Calculated properties

KMo3Te3 (P63/m) | r²SCAN+rVV10 | shear modulus 22.6 GPa | Young's modulus 56.1 GPa | Poisson ratio 0.24 | density 6.39 g/cm³ | hydrostatic bulk modulus 28.9 GPa | universal anisotropy index 2.7
TiPtAuZn (F4̄3m) | r2SCAN meta-GGA | absorption of a small sphere in water (400 to 700 nm) 17 μm²/μm³ | absorption of a small sphere in water (700 to 1350 nm) 6.8 μm²/μm³